Calculated properties

Calculations on TiAu2In (P4/mmm) with r2SCAN-L yield a density of electronic states g(E) within roughly 0.2 eV on either side of the Fermi level of 0.511 states/eV per atom, an average Fermi velocity of 5.957 10⁵ m/s, a spin polarisation near the Fermi level of 11.00 % and a largest atomic spin magnetic moment of 0.718 μ_B. With DFT (r2SCAN), we obtain for MnFeIn (Pnma) a speed of sound (longitudinal, polycrystalline) of 4.404 km s⁻¹, a polycrystalline transverse sound velocity of 2.275 km s⁻¹ and a θ$_D$ from the mean sound velocity of 302.0 K. Calculations on Ba$_2$MnGa$_2$O$_6$ (R$\bar{3}$m) with OFR2 yield a largest atomic spin magnetic moment of 2.812 μ_B. With MACE-MPA-0 (machine-learned potential), we obtain for BaBi$_2$HfO$_6$ (R3) a lowest q = 0 optical phonon frequency ν$_{opt}$ (minus sign if imaginary) of 72.11 cm^-1. With HSE06+D3(BJ), we obtain for C16H4I4Sb4 (P-1) (at 1.5 GPa) (remark: doubtful) a calculated energy band gap of 0.58 eV. With hybrid DFT (HSE06), we obtain for LiCu$_2$AgZrSe$_4$ (P$\bar{4}$2m) a cell length a of 5.861 Å, a lattice parameter c of 6.172 Å, a ρ$_{calc}$ of 5.083 g/cc, a mean nearest-neighbor separation of 2.541 Å, a distance from silver to the closest atom in its first coordination shell of 2.704 Å and a longest Ag–neighbour distance in the first coordination sphere of 2.704 Å. Calculations on AgInAl5 (P4/mmm) (on the lattice of AgInGa5) with DFT-PBEsol yield a calculated energy band gap of 0.00 eV. Calculations on Rb$_2$Si$_2$Se$_5$ (C2/c) (-2.4% biaxial strain in the (001) plane) with DFT-PBEsol yield a strain energy per atom of 2.075 meV atom⁻¹ and an average in-plane normal stress (+ tensile, − compressive) of -0.479 GPa.